DFT results

| Crystal | Symmetry | Case | Theory | Substitutional energy [eV] |
|---|---|---|---|---|
| ZnO | F-43m | Pt substituting for Zn, 1 in 16 | AM05 | 5.62 |